Within rev-vdW-DF2, an interstitial S atom inside a free-standing 2H-MoS<sub>2</sub> monolayer at +4% biaxial strain (remark: the same atoms are lower as another defect; not checked against measurements) is found to have a neutral-defect formation energy with μ_S from α-S of 4.13 eV, a neutral defect formation energy (Mo-rich) of 5.40 eV and a neutral defect formation energy (S-rich) of 4.13 eV.